Relaxed structures from a DFT study of an O vacancy holding one H in amorphous In-Ge oxide (In:Ge = 5:1)

They can include metastable forms and reference structures, such as a clean host or a free molecule. Learned potentials proposed many of the starting structures, and made any amorphous part.

A periodic cell (Ge10HIn50O94, charge +1), relaxed in r2SCAN:
155
Lattice="12.6994 0 0 0 12.6994 0 0 0 12.6994" pbc="T T T"
In 9.343 3.037 0.205
In 0.252 10.532 0.16
In 8.66 9.207 0.325
In 6.089 3.281 0.385
O 0.245 8.449 0.484
O 4.048 4.175 0.563
O 12.348 12.588 0.585
O 7.111 0.021 0.894
In 3.327 2.06 0.998
O 9.635 7.218 0.961
O 1.515 3.179 1.098
O 6.856 5.617 1.069
O 3.282 9.188 1.136
Ge 6.3 11.221 1.244
In 3.36 11.253 1.193
In 12.18 3.77 1.32
O 0.19 5.731 1.261
In 2.268 5.105 1.5
O 7.79 2.716 1.697
O 10.143 4.453 1.652
In 11.609 7.27 1.673
Ge 11.225 0.353 1.838
O 7.368 9.912 1.785
O 11.017 2.071 1.96
O 9.776 12.091 1.961
In 5.101 6.551 2.111
O 1.303 10.588 2.139
In 8.577 5.787 2.231
O 2.856 0.352 2.254
O 4.992 2.34 2.384
In 8.216 0.712 2.515
O 2.996 6.736 2.494
H 10.398 9.471 2.46
O 5.154 11.503 2.548
In 1.932 8.562 2.605
O 0.051 7.83 3.333
O 11.979 12.395 3.325
O 5.276 8.274 3.354
O 5.26 4.972 3.475
In 1.374 12.176 3.459
In 4.785 0.701 3.63
In 6.606 3.357 3.587
O 7.796 7.286 3.554
In 10.11 3.289 3.725
O 12.143 3.984 3.668
In 10.151 10.765 3.708
O 2.239 4.213 3.787
In 6.941 9.454 3.844
O 8.395 4.466 3.86
O 6.865 1.191 4.042
O 8.05 11.279 3.961
O 9.677 1.275 4.217
O 10.357 6.984 4.153
Ge 0.862 3.507 4.585
O 0.821 1.717 4.692
O 2.342 9.107 4.704
Ge 11.787 7.835 4.797
O 3.662 12.136 4.849
In 3.927 4.505 4.99
Ge 8.767 7.212 5.01
In 4.173 8.232 5.106
O 11.377 9.473 5.197
In 11.657 0.607 5.299
O 3.83 2.14 5.284
In 8.159 0.063 5.489
O 0.858 11.949 5.496
O 8.412 8.877 5.556
O 5.436 9.954 5.59
O 10.272 11.783 5.609
O 6.427 3.613 5.74
O 10.222 3.525 5.875
O 4.182 6.409 5.947
In 2.321 0.781 6.087
O 12.32 6.878 6.148
O 0.764 4.109 6.261
O 8.866 6.067 6.325
Ge 4.682 11.478 6.288
O 5.779 0.191 6.362
In 1.509 10.074 6.354
In 11.516 4.937 6.512
In 8.294 3.863 6.718
In 5.271 2.302 6.838
In 10.13 10.114 6.929
O 8.164 1.482 7.035
O 8.116 11.274 7.09
O 3.032 11.425 7.108
O 3.996 4.111 7.186
O 11.736 1.229 7.327
In 6.894 9.587 7.386
O 6.568 7.583 7.506
In 5.331 5.862 7.622
O 0.153 9.46 7.722
O 1.759 1.799 7.798
O 3.019 8.706 7.905
O 10.078 8.257 7.957
O 5.396 10.98 7.991
In 2.175 4.113 8.205
O 7.111 4.948 8.208
In 9.781 1.411 8.334
In 8.432 6.968 8.271
In 12.103 7.449 8.295
O 11.13 5.571 8.424
In 6.96 12.661 8.42
O 1.464 6.274 8.582
Ge 0.163 1.744 8.656
O 5.841 1.859 8.749
O 9.269 3.455 8.704
O 11.009 10.899 8.731
Ge 2.764 7.387 9.042
In 3.52 10.543 9.013
O 0.464 3.462 9.282
O 4.146 6.296 9.338
O 7.819 9.639 9.31
Ge 12.55 10.227 9.479
O 8.867 0.014 9.598
O 1.472 10.972 9.62
O 11.246 1.93 9.695
O 3.466 12.546 9.863
O 0.57 0.641 10.053
O 3.187 3.412 10.118
In 7.76 4.059 10.063
In 11.159 4.135 10.054
O 12.46 8.536 10.079
In 9.578 10.463 10.189
O 8.194 6.452 10.293
O 4.689 9.417 10.27
In 4.643 1.483 10.39
O 6.262 12.427 10.422
O 2.432 7.95 10.713
In 6.477 10.3 10.813
Ge 1.992 12.502 10.807
O 11.768 5.964 11.08
O 11.878 11.082 11.094
O 6.027 4.664 11.184
In 3.934 5.105 11.256
In 11.611 0.763 11.444
In 1.416 3.221 11.43
O 9.503 4.498 11.402
In 9.925 6.719 11.465
In 0.701 7.09 11.548
O 9.998 8.805 11.508
In 7.94 0.409 11.572
O 7.594 2.533 11.596
In 6.65 6.569 11.826
O 8.327 10.981 11.831
O 2.239 1.285 11.869
O 1.91 5.325 11.871
O 12.065 2.995 11.971
In 4.019 8.683 12.033
O 6.872 8.552 12.107
O 2.1 11.301 12.144
O 9.81 1.053 12.406
O 4.937 1.691 12.372
O 4.641 6.786 12.567
O 5.187 10.812 12.647

A periodic cell (Ge10HIn50O94, charge +1), relaxed in HSE06:
155
Lattice="12.6994 0 0 0 12.6994 0 0 0 12.6994" pbc="T T T"
In 0.27 10.527 0.14
In 9.281 3.057 0.201
In 8.679 9.197 0.343
In 6.029 3.208 0.358
O 0.246 8.439 0.434
O 4.037 4.143 0.524
O 12.303 12.564 0.566
O 7.158 0.003 0.872
In 3.267 2.048 0.996
O 9.668 7.206 0.978
O 1.512 3.211 1.11
O 6.86 5.718 1.113
O 3.267 9.201 1.111
Ge 6.319 11.226 1.236
In 3.381 11.253 1.167
In 12.169 3.769 1.345
O 0.178 5.704 1.359
In 2.265 5.134 1.465
O 10.116 4.418 1.641
In 11.646 7.283 1.636
O 7.723 2.726 1.654
O 7.373 9.914 1.786
Ge 11.238 0.354 1.857
O 11.055 2.065 1.974
O 9.777 12.125 1.986
O 1.295 10.561 2.129
O 2.831 0.323 2.24
In 8.592 5.792 2.246
In 5.123 6.556 2.151
O 4.949 2.324 2.37
H 10.357 9.497 2.448
In 8.214 0.744 2.497
O 3.01 6.743 2.467
O 5.156 11.533 2.511
In 1.95 8.563 2.616
O 0.016 7.888 3.322
O 12.004 12.401 3.329
O 5.281 8.279 3.377
In 1.382 12.13 3.45
O 5.234 4.95 3.489
In 4.781 0.699 3.621
In 6.583 3.353 3.587
O 7.789 7.267 3.564
O 12.125 3.965 3.705
In 10.126 10.777 3.708
In 10.106 3.287 3.752
O 2.227 4.217 3.835
O 8.381 4.433 3.826
In 6.952 9.443 3.845
O 6.858 1.192 4.008
O 8.044 11.267 3.976
O 9.665 1.283 4.201
O 10.323 6.969 4.19
Ge 0.851 3.506 4.611
O 0.812 1.724 4.731
O 2.359 9.101 4.709
Ge 11.748 7.843 4.781
O 3.685 12.141 4.854
In 3.911 4.512 5.012
Ge 8.736 7.206 5.029
In 4.187 8.243 5.126
O 11.299 9.46 5.193
In 11.691 0.58 5.315
O 3.837 2.126 5.308
In 8.165 0.076 5.467
O 0.895 11.938 5.481
O 8.349 8.859 5.557
O 5.432 9.955 5.606
O 10.281 11.796 5.597
O 6.446 3.569 5.746
O 10.192 3.578 5.884
O 4.223 6.42 5.944
In 2.33 0.787 6.085
O 12.307 6.881 6.117
O 5.807 0.187 6.346
O 0.751 4.116 6.278
O 8.778 6.074 6.347
Ge 4.705 11.489 6.288
In 1.56 10.08 6.365
In 11.527 4.935 6.521
In 8.278 3.881 6.738
In 5.268 2.297 6.85
In 10.106 10.132 6.93
O 8.19 1.448 7.036
O 8.13 11.251 7.062
O 3.063 11.436 7.109
O 3.988 4.119 7.181
O 11.722 1.233 7.334
In 6.891 9.588 7.391
In 5.326 5.872 7.638
O 6.554 7.599 7.574
O 0.19 9.47 7.703
O 1.743 1.781 7.794
O 10.061 8.251 7.91
O 3.045 8.725 7.898
O 5.417 10.997 7.993
In 2.166 4.14 8.216
O 7.071 4.926 8.229
In 12.089 7.475 8.229
In 9.787 1.434 8.345
In 8.417 6.991 8.292
O 11.151 5.587 8.418
In 7.022 12.636 8.388
O 1.483 6.296 8.551
Ge 0.158 1.749 8.652
O 5.839 1.787 8.736
O 9.244 3.463 8.702
O 11.016 10.846 8.728
Ge 2.773 7.402 9.02
In 3.535 10.552 9.017
O 0.437 3.463 9.248
O 4.159 6.338 9.338
O 7.852 9.652 9.303
Ge 12.573 10.212 9.475
O 8.885 0.02 9.578
O 1.489 10.96 9.624
O 11.241 1.962 9.703
O 3.453 12.54 9.884
O 0.523 0.602 10.026
In 11.156 4.154 10.036
O 12.462 8.5 10.017
O 3.089 3.573 10.108
In 7.743 4.057 10.07
In 9.63 10.414 10.21
O 8.198 6.446 10.302
O 4.694 9.449 10.294
In 4.839 1.25 10.433
O 6.337 12.372 10.415
O 2.424 7.974 10.678
In 6.519 10.247 10.822
Ge 1.966 12.527 10.805
O 11.757 5.943 11.123
O 11.908 10.988 11.079
O 6.042 4.662 11.229
In 3.937 5.136 11.257
In 1.432 3.298 11.428
O 9.489 4.474 11.386
In 11.673 0.914 11.501
In 9.916 6.696 11.48
In 0.685 7.117 11.482
O 9.996 8.766 11.524
In 8.028 0.374 11.557
O 7.545 2.483 11.56
O 8.379 10.96 11.824
O 2.138 1.316 11.861
O 1.912 5.406 11.93
In 6.654 6.565 11.857
O 12.104 3.039 11.975
In 3.988 8.669 12.016
O 6.924 8.54 12.1
O 2.097 11.343 12.15
O 9.831 1.112 12.399
O 4.867 1.623 12.384
O 4.647 6.799 12.549
O 5.217 10.811 12.643

A periodic cell (Ge10In50O95), relaxed in r2SCAN:
155
Lattice="12.6994 0 0 0 12.6994 0 0 0 12.6994" pbc="T T T"
In 9.286 2.991 0.199
In 0.205 10.513 0.225
In 6.067 3.3 0.408
O 0.39 8.454 0.511
In 8.925 9.228 0.517
O 4.028 4.193 0.606
O 12.376 12.571 0.617
O 9.602 7.02 0.904
O 7.137 12.641 0.891
In 3.287 2.093 1.069
O 1.476 3.221 1.132
O 6.827 5.494 1.092
O 0.059 5.823 1.247
O 3.343 9.179 1.209
In 3.356 11.251 1.22
In 12.133 3.828 1.309
Ge 6.307 11.154 1.269
In 2.175 5.161 1.497
O 7.752 2.656 1.699
O 10.089 4.306 1.681
In 11.54 7.518 1.689
O 7.351 9.853 1.814
Ge 11.284 0.339 1.896
O 10.537 9.418 1.988
O 9.809 12.114 1.986
O 11.169 2.047 2.057
In 5.09 6.482 2.124
In 8.579 5.708 2.229
O 1.344 10.58 2.178
O 2.85 0.354 2.297
In 8.217 0.67 2.515
O 4.963 2.338 2.451
O 2.995 6.716 2.521
O 5.141 11.502 2.541
In 1.934 8.549 2.62
O 0.108 7.764 3.383
O 5.305 8.202 3.374
O 12.016 12.314 3.364
O 5.283 4.951 3.539
O 7.825 7.216 3.538
In 1.421 12.125 3.532
In 6.607 3.306 3.611
In 10.214 10.705 3.64
In 4.784 0.668 3.661
In 10.136 3.241 3.744
O 12.141 4.03 3.742
O 2.253 4.175 3.829
O 8.399 4.401 3.885
In 6.979 9.379 3.856
O 6.876 1.119 4.048
O 8.117 11.195 3.969
O 9.691 1.235 4.227
O 10.373 6.895 4.188
Ge 0.862 3.492 4.619
O 0.815 1.698 4.732
O 2.374 9.094 4.739
Ge 11.795 7.785 4.797
O 3.673 12.082 4.874
In 3.941 4.455 5.033
Ge 8.771 7.135 5.009
In 4.191 8.179 5.104
O 11.285 9.418 5.12
In 11.675 0.574 5.317
O 3.84 2.082 5.341
In 8.208 12.697 5.483
O 8.366 8.778 5.573
O 5.455 9.9 5.611
O 10.307 11.75 5.617
O 0.891 11.912 5.559
O 6.425 3.522 5.759
O 10.238 3.469 5.899
O 4.179 6.376 5.993
In 2.334 0.747 6.139
O 12.322 6.877 6.182
O 0.77 4.101 6.296
O 8.858 5.991 6.329
Ge 4.716 11.429 6.31
O 5.806 0.14 6.381
In 1.59 10.033 6.429
In 11.509 4.926 6.489
In 8.299 3.783 6.722
In 5.278 2.244 6.903
In 10.197 10.105 6.941
O 8.195 1.419 7.03
O 8.154 11.2 7.085
O 4.007 4.066 7.224
O 3.088 11.418 7.166
O 11.753 1.183 7.349
In 6.94 9.508 7.403
O 6.604 7.51 7.575
In 5.334 5.822 7.666
O 0.116 9.47 7.695
O 1.769 1.778 7.834
O 3.004 8.719 7.949
O 10.085 8.254 7.97
O 5.447 10.919 8.012
In 2.157 4.113 8.226
O 7.086 4.835 8.208
In 9.8 1.362 8.345
In 8.497 6.881 8.271
In 12.093 7.42 8.332
O 11.043 5.568 8.387
In 7.023 12.553 8.433
O 1.446 6.28 8.582
Ge 0.168 1.721 8.674
O 9.275 3.402 8.722
O 5.884 1.743 8.795
O 11.023 10.888 8.769
Ge 2.746 7.378 9.068
In 3.589 10.524 9.076
O 0.401 3.455 9.238
O 7.854 9.603 9.335
O 4.135 6.301 9.354
Ge 12.587 10.233 9.49
O 1.509 10.971 9.618
O 8.877 12.683 9.601
O 11.249 1.87 9.725
In 11.131 4.101 10.02
O 3.51 12.505 9.952
O 0.609 0.641 10.084
O 3.07 3.542 10.139
In 7.739 4.004 10.071
O 12.51 8.539 10.07
In 9.649 10.305 10.232
O 8.199 6.371 10.274
O 4.745 9.355 10.32
In 4.898 1.228 10.525
O 6.34 12.293 10.475
O 2.413 7.926 10.738
In 6.583 10.142 10.926
Ge 2.013 12.505 10.867
O 11.762 5.955 10.967
O 11.917 11.074 11.115
O 6.024 4.655 11.211
In 3.923 5.127 11.291
O 9.494 4.429 11.403
In 11.654 0.753 11.484
In 1.411 3.234 11.453
In 9.907 6.648 11.491
O 10.116 8.715 11.545
In 8.04 0.308 11.595
O 7.547 2.444 11.579
In 0.653 7.076 11.595
O 2.215 1.281 11.942
In 6.696 6.553 11.874
O 8.455 10.913 11.873
O 12.075 2.999 11.972
O 1.9 5.37 11.96
In 3.945 8.68 12.061
O 7.134 8.482 12.191
O 2.097 11.273 12.176
O 9.848 1.044 12.45
O 4.912 1.679 12.466
O 4.684 6.811 12.578
O 5.212 10.745 12.657

A periodic cell (Ge10HIn50O94, net moment 1 μB), relaxed in r2SCAN:
155
Lattice="12.6994 0 0 0 12.6994 0 0 0 12.6994" pbc="T T T"
In 9.467 3.002 0.192
O 5.227 10.773 0.163
In 6.211 3.429 0.265
In 8.787 9.245 0.295
In 0.418 10.394 0.47
O 12.342 12.495 0.516
O 4.117 4.142 0.58
O 0.189 8.231 0.659
O 9.64 7.201 0.798
O 6.885 5.502 0.898
O 7.12 0.094 1.026
In 3.51 1.949 1.05
O 2.981 9.171 1.096
O 1.68 3.052 1.211
O 0.484 5.605 1.162
In 12.381 3.657 1.325
In 3.483 11.148 1.324
Ge 6.435 11.243 1.358
O 7.888 2.78 1.626
O 10.462 4.723 1.738
In 11.534 6.793 1.68
Ge 11.337 0.401 1.821
O 10.971 2.137 1.818
In 2.509 4.895 1.833
O 7.462 9.89 1.814
In 8.593 5.704 2.064
In 5.257 6.589 2.118
O 9.893 12.154 2.054
O 2.926 0.22 2.219
H 10.197 9.503 2.229
O 1.143 10.428 2.419
In 8.355 0.816 2.545
O 4.954 2.236 2.573
O 3.061 6.726 2.562
In 1.731 8.363 2.645
O 5.32 11.403 2.749
O 5.158 8.368 3.219
O 12.255 0.033 3.256
O 7.49 6.988 3.291
O 5.205 4.915 3.357
O 12.583 7.492 3.35
In 6.618 3.346 3.516
O 12.303 3.922 3.639
In 9.922 10.638 3.624
In 1.516 12.101 3.58
In 10.231 3.409 3.746
O 8.423 4.411 3.745
In 6.637 9.719 3.835
In 4.857 0.64 3.876
O 7.972 11.396 3.906
O 6.985 1.278 4.045
O 2.342 4.241 3.965
O 10.058 6.96 4.008
O 9.804 1.401 4.205
Ge 0.939 3.509 4.706
Ge 11.51 7.709 4.715
Ge 8.399 7.102 4.78
O 2.184 8.926 4.753
O 3.407 12.065 4.785
O 0.898 1.753 4.855
In 4.067 8.121 4.96
O 11.139 9.378 4.976
In 4.127 4.44 5.091
In 11.667 0.616 5.238
O 7.964 8.759 5.253
O 3.777 2.106 5.422
O 10.251 11.782 5.43
In 8.171 0.127 5.481
O 5.213 9.868 5.525
O 0.733 11.904 5.577
O 6.323 3.595 5.675
O 10.247 3.683 5.85
O 4.375 6.395 5.937
O 5.57 0.107 6.004
O 12.062 6.845 6.118
In 2.269 0.717 6.188
O 8.552 6.043 6.161
Ge 4.583 11.357 6.288
O 0.781 4.169 6.359
In 1.416 10.012 6.374
In 8.297 3.767 6.676
In 11.537 4.891 6.759
In 5.301 2.223 6.867
In 10.562 10.268 6.908
O 8.262 1.608 6.962
O 7.874 11.422 6.974
O 2.929 11.36 7.124
O 11.77 1.33 7.254
O 4.06 4.121 7.278
In 7.236 9.485 7.35
O 12.497 9.447 7.465
In 5.386 5.895 7.721
O 6.628 7.581 7.832
O 9.46 8.707 7.812
O 1.759 1.756 7.9
O 5.311 10.909 7.917
O 2.756 8.719 8.06
In 2.208 3.993 8.221
O 7.122 4.782 8.17
In 8.596 6.805 8.16
In 12.232 7.519 8.227
In 9.813 1.074 8.292
O 10.834 5.927 8.438
O 10.492 11.622 8.424
O 1.357 6.267 8.524
In 6.855 12.358 8.613
O 5.768 1.549 8.692
Ge 0.12 1.703 8.674
O 9.464 3.481 8.72
In 3.516 10.504 9.035
Ge 2.634 7.329 9.13
O 0.363 3.472 9.209
O 7.532 10.204 9.323
O 4.05 6.285 9.359
O 8.606 0.206 9.734
O 11.228 1.791 9.68
O 1.416 10.906 9.819
O 3.417 12.479 9.85
In 7.882 4.051 10.029
In 9.45 10.67 10.023
O 3.247 3.269 10.069
In 11.13 4.056 10.1
O 12.405 8.423 10.111
O 0.66 0.731 10.208
O 8.257 6.385 10.214
In 4.62 1.407 10.435
O 4.583 9.421 10.419
Ge 0 10.086 10.446
O 6.08 12.404 10.637
O 2.284 7.824 10.82
O 11.434 11.225 10.892
Ge 2.039 12.48 10.92
O 6.032 4.706 11.033
In 6.381 10.288 11.031
O 11.78 5.886 11.076
In 3.957 5.01 11.249
In 9.989 6.821 11.321
O 9.903 8.886 11.264
In 11.532 0.674 11.422
In 1.476 3.052 11.401
O 9.549 4.508 11.486
O 7.658 2.6 11.565
O 1.934 5.093 11.618
In 7.807 0.459 11.676
In 6.669 6.591 11.703
In 0.742 6.776 11.841
O 2.489 1.259 11.901
O 8.282 11.023 11.909
O 12.132 2.92 11.979
O 6.974 8.519 12.123
In 3.847 8.569 12.086
O 2.148 11.34 12.298
O 9.768 1.004 12.421
O 5.114 1.765 12.387
O 4.68 6.763 12.586

A periodic cell (Ge10HIn50O94, net moment 1 μB), relaxed in HSE06:
155
Lattice="12.6994 0 0 0 12.6994 0 0 0 12.6994" pbc="T T T"
In 9.436 2.961 0.192
O 5.309 10.794 0.185
In 6.208 3.411 0.257
In 8.776 9.212 0.266
In 0.456 10.365 0.482
O 12.315 12.47 0.481
O 4.102 4.144 0.61
O 0.188 8.197 0.608
O 9.647 7.199 0.78
O 6.879 5.497 0.918
O 7.203 0.092 1.03
In 3.487 1.974 1.061
O 0.489 5.583 1.137
O 2.946 9.248 1.104
In 3.569 11.195 1.242
In 12.387 3.65 1.324
O 1.678 3.046 1.368
Ge 6.511 11.256 1.382
O 7.869 2.777 1.605
In 11.544 6.778 1.651
Ge 11.367 0.431 1.791
O 10.954 2.157 1.752
O 10.492 4.774 1.785
O 7.5 9.879 1.824
In 2.5 4.884 1.901
In 8.599 5.702 2.059
In 5.26 6.564 2.14
O 9.932 12.203 2.1
O 2.937 0.192 2.167
H 10.209 9.517 2.201
O 3.048 6.742 2.517
O 0.999 10.375 2.467
In 8.394 0.865 2.555
O 4.965 2.202 2.578
In 1.73 8.37 2.659
O 5.369 11.417 2.746
O 12.352 0.188 3.197
O 5.17 8.341 3.237
O 7.484 6.939 3.307
O 12.55 7.509 3.315
O 5.166 4.893 3.377
In 6.598 3.339 3.541
In 1.538 12.074 3.509
In 9.906 10.637 3.593
O 12.285 3.951 3.661
O 8.402 4.388 3.707
In 10.233 3.466 3.782
In 6.63 9.715 3.837
In 4.882 0.63 3.892
O 7.981 11.369 3.931
O 7.02 1.268 4.051
O 2.296 4.336 4.068
O 10.025 6.93 4.063
O 9.849 1.449 4.189
Ge 11.49 7.697 4.689
O 2.219 8.912 4.741
Ge 0.887 3.58 4.77
Ge 8.362 7.067 4.806
O 3.383 12.098 4.762
O 0.866 1.836 4.92
O 11.079 9.357 4.933
In 4.097 8.125 4.982
In 4.113 4.467 5.123
In 11.686 0.64 5.18
O 7.887 8.714 5.261
O 3.781 2.132 5.425
O 10.276 11.798 5.407
In 8.181 0.125 5.484
O 5.188 9.892 5.513
O 0.748 11.933 5.494
O 6.347 3.554 5.686
O 10.216 3.741 5.872
O 5.536 0.116 5.993
O 4.438 6.414 5.961
In 2.26 0.758 6.134
O 12.109 6.854 6.066
O 8.497 6.034 6.208
In 1.432 10.075 6.278
Ge 4.577 11.367 6.302
O 0.687 4.209 6.427
In 8.299 3.738 6.749
In 11.444 4.974 6.806
In 10.595 10.24 6.846
In 5.265 2.264 6.89
O 8.392 1.584 6.985
O 7.828 11.442 6.973
O 2.919 11.358 7.104
O 11.798 1.22 7.247
O 4.025 4.145 7.273
O 12.543 9.451 7.343
In 7.262 9.473 7.353
In 5.424 5.896 7.752
O 9.379 8.801 7.768
O 1.745 1.757 7.873
O 6.684 7.557 7.885
O 5.276 10.916 7.927
O 2.776 8.709 8.126
In 9.881 0.841 8.244
In 2.182 3.983 8.204
O 7.001 4.606 8.202
In 8.685 6.863 8.177
In 12.39 7.559 8.167
O 10.832 6.17 8.377
O 10.506 11.503 8.415
O 1.422 6.263 8.529
In 6.836 12.334 8.624
O 5.733 1.494 8.661
Ge 0.111 1.686 8.65
O 9.537 3.743 8.754
In 3.489 10.516 9.045
O 0.36 3.435 9.231
Ge 2.688 7.315 9.172
O 7.488 10.199 9.327
O 4.106 6.291 9.404
O 11.187 1.757 9.632
O 8.619 0.136 9.714
O 1.404 10.929 9.853
O 3.407 12.49 9.879
O 3.262 3.258 10.041
In 7.896 4.086 10.048
O 12.423 8.468 10.042
In 9.426 10.595 10.004
O 0.642 0.73 10.187
In 11.132 3.986 10.184
O 8.254 6.358 10.212
In 4.636 1.399 10.425
O 4.515 9.481 10.5
Ge 12.69 10.101 10.468
O 6.092 12.41 10.648
O 2.281 7.765 10.856
O 11.4 11.212 10.873
Ge 2.021 12.498 10.93
O 11.777 5.868 11.027
In 6.36 10.277 11.039
O 6.031 4.702 11.082
O 9.88 8.842 11.228
In 1.465 3.034 11.307
In 3.957 4.975 11.271
In 9.992 6.789 11.306
In 11.516 0.636 11.385
O 7.649 2.581 11.534
O 9.553 4.498 11.559
O 1.933 5.042 11.585
In 7.835 0.43 11.651
In 6.66 6.579 11.73
In 0.738 6.708 11.844
O 2.427 1.284 11.917
O 8.277 10.987 11.9
O 12.153 2.914 11.96
In 3.802 8.533 12.121
O 6.974 8.502 12.101
O 2.144 11.374 12.311
O 9.771 0.993 12.379
O 5.066 1.786 12.377
O 4.681 6.768 12.616

A periodic cell (Ge10HIn50O94, charge -1), relaxed in r2SCAN:
155
Lattice="12.6994 0 0 0 12.6994 0 0 0 12.6994" pbc="T T T"
In 6.186 3.34 0.088
O 5.175 11.106 0.134
In 8.593 9.196 0.193
In 9.504 2.978 0.278
O 1.304 8.358 0.273
O 4.159 4.011 0.423
In 0.188 10.343 0.372
O 12.126 6.157 0.567
O 12.371 12.565 0.581
O 9.463 7.285 0.797
In 3.381 1.825 0.94
O 7.205 0.146 0.957
O 6.753 5.732 0.959
O 1.595 3.3 1.27
In 11.487 8.032 1.344
In 3.403 11.08 1.313
In 12.305 4.169 1.352
O 3.744 9.03 1.389
Ge 6.379 11.38 1.355
O 7.714 2.832 1.569
O 10.154 4.447 1.804
O 7.431 10.013 1.775
Ge 11.342 0.401 1.874
O 11.013 2.117 1.941
In 5.059 6.882 1.906
In 8.54 5.75 2.063
O 9.872 12.148 2.056
O 2.889 0.199 2.242
In 3.081 4.526 2.169
O 1.444 10.434 2.23
O 2.99 6.574 2.372
In 1.956 8.351 2.475
In 8.3 0.792 2.582
O 4.595 2.374 2.614
O 5.352 11.474 2.798
H 10.171 9.299 3.024
O 12.686 7.663 3.123
In 6.412 3.415 3.334
O 4.968 5.001 3.251
O 7.989 7.298 3.275
O 12.131 12.49 3.339
O 5.387 8.176 3.503
In 1.464 12.003 3.573
In 10.152 3.325 3.691
O 12.24 4.082 3.677
In 6.701 9.774 3.805
In 9.92 10.829 3.77
In 4.709 0.69 3.853
O 6.825 1.387 3.947
O 8.248 4.345 3.86
O 7.947 11.57 3.939
O 2.299 4.209 4.152
O 9.706 1.313 4.307
O 10.416 7.011 4.649
Ge 12.015 7.806 4.73
O 2.265 8.925 4.683
O 0.751 1.726 4.823
Ge 0.823 3.49 4.754
O 3.399 11.989 4.771
Ge 8.656 7.368 4.852
In 4.124 8.188 5.146
In 4.077 4.524 5.196
O 11.92 9.473 5.244
In 11.622 0.569 5.324
O 8.15 9.012 5.304
In 7.937 0.279 5.534
O 3.659 1.989 5.486
O 6.056 3.655 5.535
O 5.33 9.918 5.575
O 0.711 11.889 5.604
O 10.308 11.663 5.655
O 10.174 3.773 5.774
O 5.572 0.127 5.954
O 0.042 6.873 6.009
O 8.284 6.223 6.106
O 4.354 6.413 6.052
In 2.18 0.654 6.203
In 8.101 4.036 6.183
In 11.451 5.233 6.275
In 1.307 9.892 6.281
Ge 4.532 11.392 6.252
O 0.577 4.059 6.409
O 8.088 1.916 6.863
In 5.241 2.238 6.857
In 10.713 10.104 6.975
O 7.881 11.544 7.024
O 2.861 11.277 7.067
O 3.986 4.063 7.319
In 7.118 9.588 7.293
O 11.582 1.218 7.378
In 5.475 5.88 7.729
O 2.956 8.588 7.811
O 12.685 9.345 7.828
O 1.615 1.662 7.906
O 10.63 6.297 7.853
O 6.611 7.654 7.856
O 9.286 8.945 7.945
O 5.228 10.997 7.906
O 7.18 4.737 8.047
In 2.109 3.885 8.229
In 8.583 6.893 8.158
In 9.609 1.611 8.315
O 1.491 6.081 8.4
In 12.336 7.221 8.532
In 6.819 12.382 8.627
O 5.699 1.541 8.67
Ge 0.017 1.603 8.764
O 9.586 3.638 8.891
Ge 2.763 7.219 8.902
O 11.018 10.963 8.912
In 3.422 10.438 8.966
O 4.167 6.234 9.325
O 7.288 10.214 9.321
O 0.365 3.322 9.361
O 8.735 0.161 9.532
Ge 12.463 10.142 9.686
O 1.401 10.841 9.695
O 11.155 1.694 9.822
In 9.263 10.274 9.916
O 3.373 12.429 9.903
In 7.886 4.161 10.016
O 3.196 3.219 10.119
O 0.539 0.543 10.197
O 8.21 6.369 10.213
O 12.336 8.466 10.222
In 11.17 3.921 10.286
In 4.542 1.385 10.405
O 11.738 5.975 10.379
O 2.201 7.719 10.476
O 4.322 9.504 10.549
O 6.128 12.474 10.617
Ge 1.943 12.329 10.904
O 6.016 4.698 11.017
In 6.143 10.351 11.055
In 3.858 5.028 11.221
O 9.751 8.694 11.203
O 11.895 10.93 11.263
In 11.421 0.293 11.387
In 10.003 6.649 11.444
O 7.712 2.577 11.461
In 1.39 3.065 11.501
In 7.918 0.422 11.563
O 9.55 4.559 11.613
O 1.814 5.103 11.597
In 0.622 6.798 11.623
In 6.542 6.647 11.657
O 8.319 10.987 11.767
O 2.268 1.179 11.935
O 12.057 3.185 12.126
In 3.327 8.539 12.08
O 6.768 8.592 12.089
O 2.063 11.168 12.265
O 9.788 0.993 12.42
O 5.046 1.632 12.373
O 4.505 6.793 12.387
